Computed values

HSE gives TaMoIr₂ (#119) (constrained to the TaFeIr₂ lattice) a density of states within about 0.2 eV of the Fermi energy of 0.609 states/eV per atom and a ⟨vF⟩ of 4.710 10⁵ m/s.
WC gives PbMg₂CdZn₂Se₆ (#8) an electron band mass of 0.27 mₑ.
HSE gives LaAgMg₄In (#123) an E_f of -0.2 eV atom⁻¹.
OFR2 predicts that Si₂GeSn (#156) (1.5 GPa) has a density of states within about 0.2 eV of the Fermi energy of 0.105 states/eV per atom.